1. BaSrMoWO$_{6}$ (P4/mmm), 2:2 superlattice: PET-OMat-S (machine-learned potential) C44 55.35 GPa
2. Tl$_{2}$Al$_{2}$SSe$_{3}$ (P3m1): PET-OMAD-S+D3(BJ) (machine-learned potential) C44 13.84 GPa, ω$_{max}$(Γ) of the simulation cell 368.8 cm^-1
3. In$_{2}$AlGaSb$_{4}$ (R3m), 1:1 superlattice: PET-OMat-S (machine-learned potential) C44 18.89 GPa, Poisson's ratio (Hill) 0.281, H$_{V}$ (empirical estimate) 3.212 GPa, longitudinal wave velocity of the polycrystalline aggregate 3.709 km/s, transverse elastic wave velocity in the polycrystal 2.048 km/s, Debye temperature (elastic) 211.2 K
4. TiVMo$_{2}$N$_{4}$ (P$\bar{6}$m2), 1:1 superlattice: PET-OMat-S (machine-learned potential) C44 181.8 GPa